DFT results

When HfZrAs2Se2 (space group Imm2) is calculated with DFT-r2SCAN, the electrons per atom (filled shells, Se 4p) is 4.5 and the band centre from the Fermi level (filled shells, Se 4p) is -3.14 eV. When C8H5BrO4 (space group P-1) is calculated with r²SCAN+rVV10, the electron mass (along b) is 1.5 m_e, the electron mass (at 16° from c) is 16 m_e and the electron mass (at 11° from the normal to the bc plane) is 27 m_e. We ran r²SCAN+rVV10 on CaLa2SbN (space group P4/mmm) and found that its field gradient Vzz (Ca) is -7.80 ×10²¹ V/m², its field gradient's asymmetry (Ca) is 0.00, its quadrupole coupling size (Ca) is 7.69 MHz, its highest NQR line (Ca) is 1.65 MHz, its field gradient Vzz (La) is -31.2 ×10²¹ V/m² and its field gradient's asymmetry (La) is 0.08. We ran DFT-r2SCAN on BaCu2P2 (space group I4/mmm) and found that its mean interband ε2 from 800 to 2500 nm is 9.3. We ran DFT-r2SCAN on Sc5Zn2Bi (space group I4/mcm) and found that its bulk modulus is 73 GPa. We ran DFT-r2SCAN on Mg3Pd3In (space group R-3m) and found that its nearest neighbours (Mg–Pd) is 2.74 Å and its nearest neighbours (Pd–In) is 2.74 Å. When C24H24N4O4Si (space group P-1) is calculated with r²SCAN+rVV10, the theoretical band gap is 3.2 eV. When AcCdIO6 (space group P312) is calculated with DFT-r2SCAN, the energy of formation is -1.6 eV/atom. We ran r²SCAN+rVV10 on CsRbSe2 (space group P-62m) and found that its mean electron mass is 0.49 m_e. We ran r²SCAN+rVV10 on Y4PtTe2Se (space group P2/m) and found that its reflectance (450 nm) is 27 %, its reflectance (550 nm) is 27 %, its reflectance (633 nm) is 25 % and its reflectance (650 nm) is 25 %. When AmS (space group Fm-3m) is calculated with DFT-r2SCAN, the unscreened plasma energy of free electrons is 1.74 eV, the lowest plasmon is 12.84 eV, the sunlight absorbed by an opaque piece is 67 %, the daylight through a 10 nm film is 58 % and the mean interband ε2 from 800 to 2500 nm is 11. When the 121Sb Mössbauer spectrum of Y3Rh9Si2Sb3 (space group P-62m) is calculated with DFT-r2SCAN, the isomer shift against InSb (Sb) is 1.87 mm/s, the quadrupole coupling (Sb) is 1.06 mm/s, the field gradient Vzz (Sb) is -2.42 ×10²¹ V/m² and the field gradient's asymmetry (Sb) is 0.29. We ran DFT-r2SCAN on Ba2Mg2SnSi (space group P4mm) and found that its mean Bader basin volume (Ba) is 31.9 Å³, its mean Bader basin volume (Mg) is 8.2 Å³, its mean Bader basin volume (Sn) is 54.6 Å³ and its mean Bader basin volume (Si) is 50.0 Å³. When C16H16N2O4S (space group P21) is calculated with r²SCAN+rVV10, the mean electron mass is 6.00 m_e. We ran r²SCAN+U on TlHg2UI6 (space group R-3) and found that its energy of formation is -0.6 eV/atom. When Sr2BiNiO6 (space group P21/c) is calculated with r²SCAN+U, the electrons per atom (filled shells, O 2p) is 5.1 and the band centre from the Fermi level (filled shells, O 2p) is -2.27 eV.